{"formula": "C_i in bcc W at the asymmetric Σ75 GB (3 -4 0)/(2 -11 10), 52.2°", "case": "site 1 of 135, sorted from most to least stable with an ML potential, 0.66 solute atoms nm⁻²", "xc": "RPBE", "remark": "not checked against measurements", "impurity segregation energy from the most stable site in the tungsten bulk (negative if the impurity is bound) [eV]": -2.45}